Calculated properties

Q: What does PET-MAD-S 1.6 (machine-learned potential) give for In5PAs4 (#160)?
A: The enthalpy of formation is -0.4 eV/atom.

Task: estimate the PBE0@PBE result for 4H-SiC (P63mc) (+0.5% biaxial strain in the (10-10) plane).
Answer: theoretical electronic band gap 3.7 eV
When unstrained SiC (4H, P63mc) is measured, the band gap is 3.28 eV (300 K).

Q: What does revPBE give for Al3ScZn2O8 (#8) (remark: doubtful)?
A: The directional harmonic mean hole mass ⟨1/m_h*⟩⁻¹ is 2.847 m_0.

Task: estimate the DFT-PBE result for TiHfGe2 (#65).
Answer: atomic volume 18 Å³ per atom